Calculated properties

rSCAN gives RuNbO4 [Cmmm] (on the lattice of VNbO4) a N(E) within ~0.2 eV of E_F of 0.383 states/eV per atom, a spin polarization near the Fermi level of -61.58 % and a maximum site-projected spin moment of 1.008 μB.